- Mo2SbAs3O12 (Pm): HSE calculated band gap E_g 3.1 eV
- AlFe2Nd (Pmma, no. 51): r²SCAN+rVV10 ρ 6.47 g/cm^3, E_compound − E_competing phases 52 meV/atom, total DOS at the Fermi energy 0.46 per eV per atom
- TiBa2O4 (P21/c, no. 14), carriers: electrons: HSE06 with spin-orbit coupling where it matters, over all directions conduction-band effective mass 0.77 m_e
- Ga2InTe3 (C2/m, no. 12): r²SCAN shear modulus 10 GPa, Young modulus 24 GPa
- (10-10)-oriented AuMgLi4 surface (P6/mmm, no. 191): r²SCAN vacuum work function 3.1 eV
- ZrSc2N3 (C2/m, no. 12): r²SCAN E_f -2.1 eV atom⁻¹
- cubic Mg3N2: r²SCAN+rVV10 E_f -1.0 eV atom⁻¹ [measured: formation enthalpy = -461.2 kJ/mol (298 K)]
- LiZrIn6 (P4/mmm), (101) surface: r²SCAN E_surf 0.7 J/m²
- AgYSi (P-62m, no. 189): G₀W₀@r²SCAN G0W0 electron lifetime at 2 eV 9.6 fs, electron inelastic mean free path λ at 2 eV in the G0W0 approximation 2.9 nm, electron inelastic mean free path λ at 5 eV in the G0W0 approximation 0.7 nm, G0W0 hole lifetime at 2 eV 7.4 fs, hole IMFP at 2 eV (G0W0) 2.8 nm
- Y3VO6 (R-3): r²SCAN E_f -3.6 eV atom⁻¹
- Zr5CuSb3 (P63/mcm): the Boltzmann equation for a metal (on r²SCAN's electron-phonon coupling, with PBEsol's spin-orbit correction) electron mean free path λ at room temperature (r2SCAN, with any SOC correction) 5.8 nm, ρ_ph(300 K) from r2SCAN with any SOC correction 45.21 uOhm cm, line resistivity at 8 nm linewidth and 300 K (square cross-section, r2SCAN with any spin-orbit coupling correction) 33.4 uOhm cm, electron mean free time in the Drude model at room temperature 13.1 fs, resistivity anisotropy ρ_max/ρ_min (r2SCAN, with any spin-orbit correction) 3.61, phonon-limited resistivity at room temperature along the most conductive direction (r2SCAN, with any spin-orbit correction) 23.42 uOhm cm
- ZnZr2N (Cmcm, no. 63): Meep, on r²SCAN WGP ER (λ = 248 nm) 31.7 dB, transmission of the wire grid at 248 nm 44 %
- ZrY2O5 (P21/c, no. 14): r²SCAN ρ 5.40 g/cm^3, E_compound − E_competing phases 53 meV/atom, atomisation energy per atom 7.31 eV atom⁻¹
- CaHf3N4 (R-3m): r²SCAN ρ 10.72 g/cm^3, atomisation energy per atom 6.90 eV atom⁻¹, total DOS at the Fermi energy 0.19 per eV per atom
- YAl3Cl12 (P3112), (2-1-12) surface: r²SCAN+rVV10 (remark: perhaps lowered by a distortion) E_surf 0.2 J/m²
- Cr3MnGa2 (P4mm), no spin: r²SCAN E_f 0.1 eV atom⁻¹